Simulation summary

[ωB97M-V//ωB97X-D3(BJ)] vapor-phase conversion of Co(CO)3 into Co(NH2)2(CO)3 via N2H4 oxidative addition (remark: this method missed its lab check on activation energies): enthalpic barrier at 298 K from infinitely separated reactants along the doublet reaction path = 100.7 kJ mol⁻¹
[rev-vdW-DF2] bare Si(001) slab with the (2×1) reconstruction, band of the rock of SiH2 bonded to C and Si (mixed with the motion of the slab's own bonds; one mode per cell) at the reacting site after the step SiH3CH3(g) → SiH2CH3* + H* (at the two atoms of one dimer (bare Si and bare Si)), 2.4 nm² per periodic cell (remark: the product may have lower forms): ν̃_harm = 435 1/cm
[rev-vdW-DF2 on r2SCAN+rVV10 geometries] amorphous SiO2, reaction Si-O + H2O → Si-OH + H-O of one molecule with one Si-O bond, at one 1.65 Å bond picked for a low product, with the attacked Si bonded to 4 O, and the leaving O to 2 Si at an angle of 157° to the bond (remark: barely checked against measurements; a learned potential made the glass; probably about 0.2 eV too low, to judge by coupled cluster on molecules): E_TS (vs. free gas + empty glass) = 0.50 eV, ΔE‡ relative to the molecule's lowest minimum beside the bond = 0.41 eV
[CCSD(T)//PBE0-D3(BJ)] gas-phase reaction Ta(OMe)5 + H2S → Ta(OMe)4(SH) + MeOH (remark: not checked against measurements): reaction enthalpy at 298 K = 22.0 kJ mol⁻¹
[ωB97M-V//PBE0-D3(BJ)] gas-phase reaction Al(iPr-amd)(CH3)2 → Al(CH3CH(CH2)NC(CH3)NCH(CH3)CH3)(CH3) + CH4, iPr-amd: N,N'-diisopropylacetamidinate (remark: this method missed its lab check on main-group barriers): one-step enthalpy of activation, 298 K = 284.5 kJ mol⁻¹
[harmonic transition-state theory on rev-vdW-DF2] the reaction Ru(C2H5)Cp(CO)2* → Ru(C2H5)(CO)2* + (Cp)* on Ru(0001) precovered with 7.5 NH per nm², 1.59 nm² cell (remark: this method missed its lab check on clean surfaces' barriers; may be too fast, as any rise to the separated fragments isn't counted): log₁₀ of the forward rate constant k_f (s⁻¹) at 200 °C = -2.8, log₁₀ of the forward rate constant k_f (s⁻¹) at 300 °C = 0.3, log₁₀ of the forward rate constant k_f (s⁻¹) at 400 °C = 2.5, log10 of the probability of reaction per impinging gas molecule at 300 °C, provided the layer does not block it = -2.9
[rev-vdW-DF2] splitting of C2H5* into CH3* and CH2* on the Mo5Si3(110) surface with silicon as the outermost layer: d(C–C) at the saddle point for the bond being cleaved = 2.08 angstrom, ν‡ (magnitude of the imaginary frequency, fixed slab) = 632 1/cm, q_ads(TS), net Bader charge = -0.70 e, ZPE(TS) − ZPE(reactant state) = -0.14 eV
[PW6B95-D3(BJ)//ωB97X-D3(BJ)] reactant complex of the gas-phase abstraction MoH2Cp2 + NH2 → MoHCp2 + NH3, multiplicity: doublet (remark: not checked against measurements): enthalpy relative to the separated reactants at 298 K = -14.5 kJ mol⁻¹
[TASK] cubic Al3Zr (remark: not checked against measurements): ballistic conductance per unit area across the (001) plane = 0.740 ×10¹⁵ S/m², ballistic conductance per unit area across the (110) plane = 0.735 ×10¹⁵ S/m², ballistic conductance per unit area across the (111) plane = 0.728 ×10¹⁵ S/m², orientation-averaged ballistic conductance per unit area = 0.738 ×10¹⁵ S/m²
[rev-vdW-DF2] reaction NbCl5(gas) + 9/2 SiH3CH3(gas) ⟶ NbSi2(solid) + 5/2 SiCl2(gas) + 27/4 H2(gas) + 9/2 CH3(gas) (remark: this method missed its lab check, putting depositions too far uphill): reaction energy (electronic) = 10.97 eV, free energy change of the reaction at 200 °C, 1 bar of each gas = 5.03 eV, free energy change of the reaction at 300 °C, 1 bar of each gas = 3.97 eV, free energy change of the reaction at 400 °C, 1 bar of each gas = 2.90 eV
[PBEsol on r2SCAN geometries] Mo_Nb substitutional defect in amorphous NbN, averaged over the different sites (remark: not checked against measurements; a learned potential made the glass): substitutional energy with respect to bulk molybdenum and bulk niobium = 1.33 eV
[r2SCAN+rVV10 on rescaled rev-vdW-DF2 geometries] substitutional N at a site 2.2 Å below the Rh(111) surface, N does not stay on-site when relaxed (remark: the same calculation in rev-vdW-DF2 missed its lab check on pure metals; the slab may have a lower magnetic state): formation energy of substitutional N at the Rh site relative to NH3(g) − 3/2 H2(g) and Rh(s) = 3.09 eV, impurity segregation energy, E(this site) − E(same site type 4.3 Å deep) = -0.81 eV
[RPBE//rev-vdW-DF2] reaction Mo((CH3)3CN)2(N(CH3)2)2(g) + 14 N2H4(g) → Mo(s) + HN(CH3)2(g) + CH3NCH2(g) + 8 HCN(g) + 22 NH3(g) (remark: this method missed its lab check, putting depositions too far uphill): reaction energy (electronic) = -10.05 eV, free energy change of the reaction at 200 °C, 1 bar of each gas = -24.05 eV, free energy change of the reaction at 300 °C, 1 bar of each gas = -26.63 eV, free energy change of the reaction at 400 °C, 1 bar of each gas = -29.22 eV
[PBE0-D3(BJ)] gas-phase reaction SeH(NEtMe) → SeH2 + MeN=CHMe (remark: not checked against measurements): reaction enthalpy at 298 K = 9.5 kJ mol⁻¹, reaction entropy ΔS_r (298 K, 1 bar) = 159 J/(mol K)
[r2SCAN] RhAl (space group No. 221), freestanding 1.05 nm (110) film, 5 atomic planes, ordered array of 8 H adatoms per nm² on the upper surface, at 300 K, current flow in the [001] direction, resolved by projecting onto atom-centered spheres: G_ads/G_total (ballistic, adsorbed H) = 0.7 %, G_layer/G_total (ballistic, layer 1 from the top, Al/Rh) = 23.5 %, G_layer/G_total (ballistic, layer 2 from the top, Al/Rh) = 11.5 %, G_layer/G_total (ballistic, layer 3 from the top, Al/Rh) = 12.9 %, G_layer/G_total (ballistic, layer 4 from the top, Al/Rh) = 18.5 %, G_layer/G_total (ballistic, layer 5 from the top, Al/Rh) = 32.9 %
[DD-PBE0 on HSE06 geometries] BN (space group No. 216), B_i defect, charge +2, spin 1/2, about C3v symmetry, nucleus: N with 4 B at 1.54 to 1.58 Å, 3.54 Å from the atom with the most spin, mean of 3 alike (remark: this charge is never the stable one): ¹⁴N isotropic hyperfine coupling constant = 5.46 MHz, ¹⁴N anisotropic hyperfine constant b (A∥ = a + 2b) = 0.23 MHz, ¹⁴N nuclear quadrupole coupling constant = 0.20 MHz, site spin magnetisation (Voronoi-cell integration) = 0.004 electrons
[HSE06 (relaxed in HSE06)] H_O in a-InGaO (In:Ga = 1:5), mean value over the sites (remark: a learned potential made the glass; not checked against measurements; the RPA puts such levels lower in energy; some of its traps are shallow in r2SCAN, and may ionise in a larger cell): transition level (1+/1-) below E_c = -0.31 eV, energy of the conduction band minimum relative to the (+1/-1) transition level, after any downhill hop at each charge = -0.43 eV
[r2SCAN] amorphous mixed oxide of indium, gallium and zinc in the atomic proportions 4:2:3, In atom (bonded to 5 O; to 6 O without the defect; 3.04 Å from the defect) at interstitial H (charge -1; as a hydroxyl; nearest metals Zn at 2.5 Å, Zn at 2.5 Å, In at 2.6 Å, In at 2.9 Å and In at 3.0 Å) (remark: not checked against measurements; a learned potential made the glass; it may ionize in a larger cell; metals trap two of the electrons, and in HSE06 such forms are almost never as stable as charge +1; without the cell's charged background, about 0.2 eV higher per unit of positive charge; with the core hole its sign may differ): initial-state In 1s binding energy relative to the average for indium in the defect-free film = 0.01 eV, In 1s binding energy shift without final-state effects, relative to the same atom in the absence of the defect = 0.51 eV
[r2SCAN] m-HfO2, Al_Hf defect, spin magnetic moments of 2 and 1 μB in charge states +1 and 0, respectively (remark: the same atoms are lower as another defect; one charge would lose its carrier to a band; such values missed their lab check): effective mode energy in charge state +1, one-dimensional +1/0 configuration coordinate = 23 meV, E_rel (q = 0, from the q = +1 geometry) = 0.65 eV, Huang–Rhys factor on the q = 0 potential energy surface, starting from the q = +1 structure = 16, effective mode energy in charge state 0, one-dimensional +1/0 configuration coordinate = 29 meV, luminescence band width at 0 K for capture of an electron by the defect with charge +1 = 0.41 eV
[r2SCAN+rVV10] a free-standing (101) film of 6 cation layers cut from tetragonal (P42/nmc) HfO2, indexed on a 3.6 × 3.6 × 5.2 Å cell, bare, doped with 2 Gd for Hf and 1 O vacancy per 45 Å² cell, dopants in the second cation layer (remark: not checked against measurements; the doped film is only metastable): average effective coordination number of Gd = 7.6, average Gd bond length = 2.337 angstrom, avg. Gd partial charge (Bader) = 2.12 e, smallest gadolinium–gadolinium spacing = 3.59 angstrom, distance from the O vacancy to the nearest Gd atom = 4.02 angstrom, average change in the vectors between bonded atoms far from any dopant = 0.04 angstrom
[PBE0-D3(BJ)//ωB97X-D3(BJ)] gas-phase dissociation GeH2(NMe2)2 → GeH2(NMe2) + NMe2 (remark: not checked against measurements): bond strength (BDE, 0 K) = 2.82 eV
[r2SCAN+rVV10] Cl-covered Pt(110) at a coverage of 9.2 Cl atoms/nm², starting from the clean surface, reaction Cl(g) → Cl(surface), 0.87 nm² slab cell (remark: this method missed its lab check; its electronic state is in doubt; r2SCAN+rVV10's magnetism here may be an artefact): coverage-averaged reaction energy, 0 → this coverage = -3.04 eV
[rev-vdW-DF2] bare Cu2O(111), ordered monolayer of the phosphonic acid C18H39O3P (R-PO(OH)2 → RPO3H* + H*, R = octadecyl, H* on a surface anion), 4.84 molecules per nm², 3 per cell (remark: this kind of calculation missed its lab check; such tilts were far too large; a non-stoichiometric surface may be more stable; not every molecule is bonded to the surface; protons moved, so the layer isn't quite the equation's product; includes a rearrangement of the surface): average tilt of the tails away from the perpendicular to the surface = 32.3 deg
[r2SCAN on r2SCAN+rVV10 geometries] a-Al2O3 functionalized with OH at 7.2 groups/nm², C atom (bonded to H and 2 N; one of 2 alike) of intact adsorbed 1,2,4-triazole, coverage = 0.90/nm2 (remark: one small patch, and a learned potential made the glass; the surface is metastable, as it has a lower form; less sure, as electrons probably drifted into a level that the hole pulls down): Bader atomic charge q(C) in the core-hole final state, hole charge counted = -0.20 e, ΔN_Bader of the adsorbate (core-hole state minus ground state, overestimates charge transfer) = 0.14